Calculated properties

r2SCAN+rVV10 gives La$_{27}$As$_{22}$Te$_7$ in C2/m, #12 (spin polarization neglected) a formation energy from the elements of -1.81 eV per atom.

r²SCAN gives Sc$_3$V$_{11}$C$_{12}$ in P-1, #2 a net spin moment of 0.00 μ_B/atom.

r²SCAN gives the (001) surface plane of LaCuSb$_2$ in P4/nmm, #129 an E$_{vac}$ − E$_F$ of 5.09 eV.

r²SCAN predicts that RuPdZn$_6$ in Fm-3m, #225 has a net spin moment of 0.00 μ_B/atom.